Hf2CoPd3Ge3 (space group Amm2) / r2SCAN meta-GGA / theoretical Eg 0.00 eV
LaIrC2 (space group P41) / PET-OMat-S (machine-learned potential) / formation energy per atom -0.34 eV/atom
SnSb3 (space group R-3m) / r2SCAN meta-GGA / DOS within ~0.2 eV of EF 0.285 states/eV per atom
Cd2Zn2S3Se (space group P3m1) / PET-MAD-S 1.6 (machine-learned potential) / atomic volume 23.2 Å3/atom
Ti4O4TeS3 (space group I4mm) / rev-vdW-DF2 (remark: doubtful: the gap is so narrow that the bands may be inverted) / electron effective mass m* 1.71 m₀
TlHgF3 (space group Pm-3m) / HSE06 hybrid DFT / energy at which optical absorption first reaches 10 per micrometre 5.218 eV / reflectivity at 589 nm 7.258 % / n at 589 nm 1.738 / optical extinction coefficient at a wavelength of 589 nm 0.000 / n at 193 nm 1.714 / optical extinction coefficient at a wavelength of 193 nm 0.612
Sr2SnIrO6 (space group C2/m) / DFT (PBEsol) / formation energy per atom -1.96 eV/atom
CB4Cl6O (space group R3m), under 1 GPa / rMS-RPBEl (remark: doubtful) / harmonic average of the effective mass of holes over crystal directions 6.422 m₀